DFT results

## CaSiH (space group R-3m)
DFT (PBEsol) results
resistivity of a square wire of width 8 nm at 300 K: 56.3 μΩ cm

## actinium osmium nitride AcOsN2 (space group P4/mmm)
DFT (PBEsol) results
resistivity of a square wire of width 8 nm at 300 K: 10.4 μΩ cm

## CaY2BiPo2 (space group P-3m1)
DFT (PBEsol) results
resistivity of a square wire of width 8 nm at 300 K: 53.5 μΩ cm

## Pt4Be3 (space group P4/mmm)
DFT (PBEsol) results
resistivity of a square wire of width 8 nm at 300 K: 13.2 μΩ cm

## strontium rhodium germanide SrRhGe (space group P4/nmm)
DFT (PBEsol) results
resistivity of a square wire of width 8 nm at 300 K: 37.8 μΩ cm

## titanium tin carbide Ti3SnC2 (space group P-3m1)
DFT (PBEsol) results
resistivity of a square wire of width 8 nm at 300 K: 26.0 μΩ cm

## calcium osmium phosphide CaOs2P2 (space group I4/mmm)
DFT (PBEsol) results
resistivity of a square wire of width 8 nm at 300 K: 34.8 μΩ cm

## Zr2B2C (space group R-3m)
DFT (PBEsol) results
resistivity of a square wire of width 8 nm at 300 K: 34.7 μΩ cm

## LuAl2GeSi (space group P3m1)
DFT (PBEsol) results
resistivity of a square wire of width 8 nm at 300 K: 17.9 μΩ cm

## HfCd (space group P4/nmm)
DFT (PBEsol) results
resistivity of a square wire of width 8 nm at 300 K: 31.2 μΩ cm

## rock-salt SnSb (space group Fm-3m)
DFT (PBEsol) results
resistivity of a square wire of width 8 nm at 300 K: 15.3 μΩ cm

## BaPt2Zn3In6 intermetallic (space group P6/mmm)
DFT (PBEsol) results
resistivity of a square wire of width 8 nm at 300 K: 40.7 μΩ cm

## sodium lithium sulfide NaLi2S (space group P-3m1)
DFT (PBEsol) results
resistivity of a square wire of width 8 nm at 300 K: 46.7 μΩ cm

## sodium magnesium phosphide Na2MgP (space group P4/nmm)
DFT (PBEsol) results
resistivity of a square wire of width 8 nm at 300 K: 38.4 μΩ cm

## Co3Cu2Be2Al2 intermetallic (space group I4/mmm)
DFT (PBEsol) results
resistivity of a square wire of width 8 nm at 300 K: 18.6 μΩ cm
electron–phonon resistivity ρe-ph at 300 K times mass density: 33.1 μΩ cm g/cm³

## Nb2Zn3Ga3 intermetallic (space group R-3m)
DFT (PBEsol) results
resistivity of a square wire of width 8 nm at 300 K: 31.4 μΩ cm

## tin arsenide Sn4As3 (space group R-3m)
DFT (PBEsol) results
resistivity of a square wire of width 8 nm at 300 K: 29.3 μΩ cm

## strontium silver germanide SrAg2Ge2 (space group I4/mmm)
DFT (PBEsol) results
resistivity of a square wire of width 8 nm at 300 K: 19.6 μΩ cm

## Y2SiBr (space group P63/mmc)
DFT (PBEsol) results
resistivity of a square wire of width 8 nm at 300 K: 37.8 μΩ cm

## zirconium nitride Zr2N (space group P42/mnm)
DFT (PBEsol) results
resistivity of a square wire of width 8 nm at 300 K: 21.5 μΩ cm

## trigonal Ti2C (space group R-3m)
DFT (PBEsol) results
resistivity of a square wire of width 8 nm at 300 K: 32.0 μΩ cm

## titanium mercury indium carbide Ti4HgInC2 (space group P-6m2)
DFT (PBEsol) results
resistivity of a square wire of width 8 nm at 300 K: 16.9 μΩ cm

## scandium copper germanide ScCuGe (space group P4/nmm)
DFT (PBEsol) results
resistivity of a square wire of width 8 nm at 300 K: 39.4 μΩ cm

## barium rhodium germanide Ba3Rh4Ge4 (space group I-43m)
DFT (PBEsol) results
resistivity of a square wire of width 8 nm at 300 K: 116.3 μΩ cm